Simulation summary

Q: What does r2SCAN give for pyrite-type CdO2 (-1.2% equibiaxial strain in (110)) (remark: without LO-TO splitting)?
A: The highest optical phonon frequency at Γ is 879 cm⁻¹.